r2SCAN meta-GGA gives PtMo₁₂Ge₃ (#47) a reflectance (450 nm) of 61 %, a reflectance (550 nm) of 62 %, a reflectance (633 nm) of 64 % and a reflectance (650 nm) of 64 %.

r2SCAN meta-GGA predicts that LaRhSi3 (I4mm) has a field gradient Vzz (La) of 3.05 ×10²¹ V/m², a field gradient's asymmetry (La) of 0.00, a quadrupole coupling size (La) of 15.2 MHz, a highest NQR line (La) of 3.26 MHz, a field gradient Vzz (Rh) of -3.57 ×10²¹ V/m² and a field gradient's asymmetry (Rh) of 0.00.